Calculated properties

Rh4InSe8 (F-43m) by DFT (r2SCAN) => cell volume per atom 22.9 Å3/atom
(010) In4GaTe3Se2 surface (R3m, No. 160), 4.2 Å thick by DFT (r2SCAN) (remark: doubtful: it includes the strain energy of another functional's geometry) => surface energy σ 0.15 J m⁻²